First-principles data

Formula & Space group & System & Theory & Average outward relaxation of the first-neighbor shell around the defect [angstrom] & Largest host-atom relaxation distance [angstrom] \\
\hline
ordered Mg0.5Cd0.25Zn0.25O & P4/mmm, #123 & neutral vacant Zn site (Va_Zn), cell size N_atoms = 32 & r2SCAN meta-GGA & 0.217 & 0.370 \\